hybrid DFT (HSE06) run on Zn₂SnGeP₄ (I-4) finished: theoretical band gap = 1.88 eV
r²SCAN+rVV10 run on Li₅Ba₂Cd₁₂ (R-3m) finished: theoretical band gap = 0.00 eV
DFT (r2SCAN) run on YIrGe (Pnma) finished: theoretical band gap = 0.00 eV
DFT (r2SCAN) run on Zr₃Fe₂Si₃ (Cmcm) finished: theoretical band gap = 0.00 eV
r²SCAN+rVV10 run on LaAg₈Te₆ (R-3) finished: theoretical band gap = 0.00 eV
r²SCAN+rVV10 run on BaSrTi₂O₆ (P4/mmm) finished: theoretical band gap = 2.22 eV [experimental value: Ba0.5Sr0.5TiO3 (alloy, Pm-3m): optical gap = 3.2 eV (film, spin-coated at 8000 rpm on Si(100), annealed 850 C, reflectance Tauc plot)]
r²SCAN+rVV10 run on ordered MgSe₀.₂S₀.₈ (I4/mmm) finished: theoretical band gap = 3.21 eV
hybrid DFT (HSE06) run on RuSbS (P2₁/c) finished: theoretical band gap = 1.55 eV